Simulation summary

| Compound | Space group | Method | Formation energy from the elements [eV per atom] |
|---|---|---|---|
| Th3Pd3Hg | R-3 | DFT-PBE | -0.63 |